First-principles data

HSE06 hybrid DFT predicts that oxygen-site phosphorus (P<sub>O</sub>) (next to 1 Ca, 1 Te and 1 Zr) in CaZr<sub>2</sub>TeO<sub>8</sub> [Cmmm] (1 in 16) has a ΔE<sub>sub</sub> of 5.55 eV. r2SCAN meta-GGA predicts that hafnium-site titanium (Ti<sub>Hf</sub>) in C14 HfFe<sub>2</sub> [P6<sub>3</sub>/mmc] (1 in 12) (remark: doubtful: it includes the strain energy of another functional's geometry) has a ΔE<sub>sub</sub> of 0.14 eV.